DFT results

| Formula | Case | Method | Remark | Result |
|---|---|---|---|---|
| amorphous InGaZnO4 of low density (5.24 g/cm³) | H atom (neighbours Ga at 1.65 Å (which has 4 O), Zn at 1.75 Å (3 O); nearest O at 2.80 and 2.82 Å) at an O vacancy holding one H (charge 0; as H on metal; the missing O was bonded to 1 In, 1 Ga and 1 Zn; nearest metals Ga at 1.7 Å, Zn at 1.9 Å, Zn at 2.9 Å, In at 3.1 Å and In at 3.6 Å) | LAK on r²SCAN geometries | a learned potential made the glass; it may ionize in a larger cell | s-projected atomic spin population (PAW sphere) 0.002 electrons |
| a-GaZnO (Ga:Zn = 5:1) | Ga atom (neighbours O at 1.83, 1.89 and 1.90 Å; nearest metal Ga at 3.22 Å; 1.85 Å from the defect) with the most spin in its sphere at an O vacancy (charge +1; the missing O was bonded to 1 Ga and 2 Zn; nearest metals Ga at 1.9 Å, Zn at 2.3 Å, Zn at 2.5 Å, Ga at 3.3 Å and Ga at 3.5 Å) | HSE06 on r²SCAN geometries | a learned potential made the glass; this form is never the stable one in HSE06 | s-projected atomic spin population (PAW sphere) 0.128 electrons; p-projected spin density integrated over the atomic PAW sphere 0.110 electrons; net spin of d character in the atom's projector augmented-wave sphere 0.008 electrons |